First-principles data

When NaCu4Se4 (sodium copper selenide) (space group P-3m1, no. 164) is calculated with SCAN (remark: doubtful: it includes the strain energy of another functional's geometry), the formation energy from the elements is -0.36 eV atom⁻¹.
We ran BLYP on VWIr2 (space group Imma) and found that its density of electronic states g(E) within roughly 0.4 eV on either side of the Fermi level is 0.716 states/eV per atom.
When gallium incorporated on the boron sublattice (9-fold site) in HfNb2B4 (hafnium niobium boride) (space group Immm, no. 71) (substitution level 1/20) is calculated with r²SCAN+SOC, the density of electronic states g(E) within roughly 0.4 eV on either side of the Fermi level is 0.175 states/eV per atom.
We ran HSE03 on a (11-20) film of Mg2PbS3 (about 8 Å thick (on the ordered crystal's own axes)) and found that its calculated bandgap energy is 2.10 eV.
When arsenic incorporated on the silicon sublattice in Sc6PdSi2 (scandium palladium silicide) (space group P31m, no. 157) (substitution level 1/6) is calculated with r²SCAN+SOC (remark: doubtful: the cells may differ in a second way, such as a distortion that only some of them made, so their differences needn't come from the stated change), the density of electronic states g(E) within roughly 0.4 eV on either side of the Fermi level is 1.097 states/eV per atom.
We ran hybrid DFT (HSE06) on lithium incorporated on the germanium sublattice in pyrochlore indium germanate (substitution level 1/8) and found that its substitutional energy is 7.73 eV.
We ran r²SCAN+SOC on gold incorporated on the platinum sublattice (site 2 of 3) in intermetallic V4MoPt5 (space group P4/mmm, no. 123) (doped with 20% gold) and found that its density of electronic states g(E) within roughly 0.4 eV on either side of the Fermi level is 0.791 states/eV per atom.
We ran DFT-PBEsol on a (11-20)-oriented Li6AsSb surface (space group P-6m2, no. 187) (6.7 Å thick film) and found that its ionization potential (IP) is 4.20 eV.
We ran hybrid DFT (HSE06) on Sb substituting for Sn in HfPd9Sn2 (space group P4/mmm) (1 in 4) and found that its substitutional energy is 0.56 eV.
We ran r²SCAN+rVV10 on hydrogen incorporated on the oxygen sublattice (2-fold site) in KN2O2SF5 (space group P21/m, no. 11) (substitution level 1/8) and found that its net spin magnetization integrated over the cell is 1 Bohr magnetons and its highest spin magnetic moment among all atomic sites is 0.312 Bohr magnetons.
When a (100)-oriented Sr5Se4Te surface (space group I4/m, no. 87) (19.9 Å thick film) is calculated with HSE12s+SOC, the calculated direct band gap is 2.791 eV.
When UNi2As2 (space group P4/nmm) is calculated with DFT-PBEsol, the net magnetization is 0.44 Bohr magnetons per atom.
We ran DFT-PBEsol on a neutral Bi interstitial in Pd8In2Bi (space group P4/mmm) (33-atom cell, from the pure elements) and found that its formation enthalpy is 1.15 eV.
When nickel incorporated on the copper sublattice in intermetallic Hf3Cu (space group P4/mmm, no. 123) (substitution level 1/8) is calculated with DFT (LDA) (remark: doubtful: it includes the strain energy of another functional's geometry), the substitutional energy is -0.68 eV.
We ran hybrid DFT (HSE06) on the (100) surface plane of GaAl4N5 (gallium aluminum nitride) (space group I-4, no. 82) (13.9 Å thick film) and found that its ionization potential (IP) is 6.46 eV.
When the neutral barium self-interstitial in intermetallic BaPt2Ga2 (space group I4/mmm, no. 139) (25 atoms/cell) is calculated with OFR2, the density of electronic states g(E) within roughly 0.4 eV on either side of the Fermi level is 0.441 states/eV per atom.
We ran mBJ on Cs2CdNiF6 (cesium cadmium nickel fluoride) (space group Fm-3m, no. 225) (remark: not the ground state) and found that its highest spin magnetic moment among all atomic sites is 1.866 Bohr magnetons.
We ran DFT-PBEsol on CoMnVS4 (space group Cm) and found that its volume per atom is 13.3 Å^3/atom.
When silicon incorporated on the phosphorus sublattice (site 2 of 2) in Ga6P5As (space group P31m, no. 157) (substitution level 1/15) is calculated with hybrid DFT (HSE06), the calculated widest band gap in the vicinity of the Fermi level is 1.749 eV and the calculated HOMO-LUMO energy gap ΔEHL is 0.000 eV.
We ran DFT-PBEsol on sulfur incorporated on the arsenic sublattice in Al2PAs (space group Pca21, no. 29) (substitution level 1/8) and found that its net spin magnetization integrated over the cell is 0.927 Bohr magnetons and its highest spin magnetic moment among all atomic sites is 0.106 Bohr magnetons.
When indium incorporated on the molybdenum sublattice (site 1 of 2) in Mo2VSnS8 (molybdenum vanadium tin sulfide) (space group P3m1, no. 156) (substitution level 1/6) is calculated with hybrid DFT (HSE06), the density of electronic states g(E) within roughly 0.4 eV on either side of the Fermi level is 0.138 states/eV per atom, the spin polarisation in the vicinity of the Fermi level is -6.55 % and the highest spin magnetic moment among all atomic sites is 1.203 Bohr magnetons.
When aluminum incorporated on the germanium sublattice (site 1 of 2) in Ge2BiGaTe5 (space group R3m, no. 160) (doped with 25% aluminum) is calculated with r²SCAN+rVV10, the density of electronic states g(E) within roughly 0.4 eV on either side of the Fermi level is 0.287 states/eV per atom.
We ran HLE17 on the (110) surface of Y4AgZn (space group P4/mmm) (10.0 Å film) and found that its density of electronic states g(E) within roughly 0.2 eV on either side of the Fermi level is 1.307 states/eV per atom.
When antimony incorporated on the phosphorus sublattice (next to 2 P) in HgP2 (mercury phosphide) (space group P43212, no. 96) (substitution level 1/32) is calculated with PBE0, the calculated widest band gap in the vicinity of the Fermi level is 2.249 eV and the calculated HOMO-LUMO energy gap ΔEHL is 2.249 eV.